Simulation summary

Q: What does DD-PBE0 on HSE06 geometries give for the Sn_Hf defect in zircon-type hafnium silicate (charge +1, spin 1/2, about C1 symmetry)?
A: The spin population summed over all Hf atoms is -0.02 electrons, the spin population summed over all O atoms is 1.03 electrons, the spin population summed over all Si atoms is -0.01 electrons and the spin population summed over all Sn atoms is 0.00 electrons.

Q: What does r²SCAN on HSE06 geometries give for the Pt_Hf defect in ordered Hf₀.₅Zr₀.₅O₂ (Pc) (polar orthorhombic phase, Hf and Zr in alternate (001) planes, charge +1, spin 1/2, about C1 symmetry)?
A: The spin population summed over all Hf atoms is 0.00 electrons, the spin population summed over all O atoms is 0.68 electrons, the spin population summed over all Pt atoms is 0.32 electrons and the spin population summed over all Zr atoms is 0.00 electrons.

Task: estimate the r²SCAN on HSE06 geometries result for Lu_Hf-Ti_Hf in monoclinic hafnium oxide (charge 0, spin 1/2, about C1 symmetry).
Answer: spin population summed over all Hf atoms -0.03 electrons, spin population summed over all Lu atoms 0.00 electrons, spin population summed over all O atoms 1.06 electrons and spin population summed over all Ti atoms -0.03 electrons

Q: What does r²SCAN on HSE06 geometries give for Hf_La-Y_La in hexagonal lanthanum oxide (P-3m1) (charge 0, spin 1/2, about C1 symmetry)?
A: The spin population summed over all Hf atoms is 0.00 electrons, the spin population summed over all La atoms is 0.50 electrons, the spin population summed over all O atoms is 0.43 electrons and the spin population summed over all Y atoms is 0.06 electrons.

Task: estimate the HSE06 result for Hf_Si-S_O in alpha-quartz silica (P3₂21) (charge +1, spin 1/2, about C1 symmetry).
Answer: spin population summed over all Hf atoms -0.01 electrons, spin population summed over all O atoms 0.13 electrons, spin population summed over all S atoms 0.87 electrons and spin population summed over all Si atoms 0.01 electrons